PBEsol+SOC predicts that HfNi5 in Cmmm has an electronic density of states near the Fermi level (within about 0.2 eV) of 1.021 states/eV per atom.
LAK predicts that tetragonal TiNi2Si2 in P4/mbm has an electronic density of states near the Fermi level (within about 0.2 eV) of 0.541 states/eV per atom, a spin polarization ratio near the Fermi energy of -3.52 % and a largest atomic spin magnetic moment of 0.214 μB.
r2SCAN meta-GGA predicts that hexagonal FeB in P-6m2 (+1.5% biaxial strain in the (11-20) plane) has an electronic density of states near the Fermi level (within about 0.2 eV) of 0.417 states/eV per atom, a ⟨vF⟩ of 3.812 10⁵ m/s, a strain energy per atom of 7.072 meV/atom and an average of the two in-plane principal stresses (tension taken as positive) of 9.253 GPa.
OFR2 gives tetragonal TiNbIr6 in P4/mmm an electronic density of states near the Fermi level (within about 0.2 eV) of 0.507 states/eV per atom.
HSE06 hybrid DFT gives cubic Mo6AlSi in Pm-3 an electronic density of states near the Fermi level (within about 0.2 eV) of 0.375 states/eV per atom.
TPSS gives tetragonal Bi2O2Te in I4/mmm an electronic density of states near the Fermi level (within about 0.2 eV) of 0.055 states/eV per atom.
HISS predicts that Nb5Cr in Cmmm (at 15 GPa) has an electronic density of states near the Fermi level (within about 0.2 eV) of 0.844 states/eV per atom.
SCAN+rVV10 predicts that tetragonal ScPtRhZn in I-4m2 has an electronic density of states near the Fermi level (within about 0.2 eV) of 0.353 states/eV per atom and a ⟨vF⟩ of 4.360 10⁵ m/s.